Computed values

When Sc2SeS (R3m) is calculated with PBEsol, the B<sub>0</sub> is 101 GPa.

When tetragonal V<sub>3</sub>Mo<sub>2</sub>Ru (P4/mmm) is calculated with PBEsol, the B<sub>0</sub> is 255 GPa.

We ran EAM (force field) on Co2PtNi2 (I4/mmm) and found that its B<sub>0</sub> is 184 GPa.

When rhombohedral Sc<sub>4</sub>AgZn<sub>2</sub>Al (R-3m) is calculated with PBEsol, the B<sub>0</sub> is 85 GPa.

When orthorhombic Mn<sub>2</sub>Rh<sub>3</sub>Ge (Cmmm) is calculated with PBEsol, the B<sub>0</sub> is 210 GPa.

We ran SevenNet-0 (machine-learned potential) on Zr3C2O (C2/m) and found that its B<sub>0</sub> is 215 GPa.

When tetragonal YNpSb<sub>2</sub> (P4/mmm) is calculated with PBEsol, the B<sub>0</sub> is 67 GPa.

We ran MACE-MPA-0 (machine-learned potential) on Zr2PbO2 (I4/mmm) and found that its B<sub>0</sub> is 100 GPa.